{"compound": "Ge (germanium)", "system": "(111) facet, H-capped slab of thickness 16.3 Å", "method": "r2SCAN", "remark": "doubtful: it includes the strain energy of another functional's geometry", "surface formation energy with respect to the bulk and H2 molecules [J/m^2]": 0.316}
{"compound": "Si (silicon)", "system": "(001) facet, H-capped slab of thickness 13.6 Å", "method": "r2SCAN", "remark": "doubtful: it includes the strain energy of another functional's geometry", "surface formation energy with respect to the bulk and H2 molecules [J/m^2]": 0.524}
{"compound": "SiGe", "space_group": "P3m1", "system": "(11-20) surface, 6.0 Å film, hydrogen-capped", "method": "PBE", "surface formation energy with respect to the bulk and H2 molecules [J/m^2]": 0.221}
{"compound": "3C-silicon carbide", "space_group": "F-43m", "system": "(110) facet, H-capped slab of thickness 12.3 Å", "method": "PBE", "remark": "doubtful: it includes the strain energy of another functional's geometry", "surface formation energy with respect to the bulk and H2 molecules [J/m^2]": -0.073}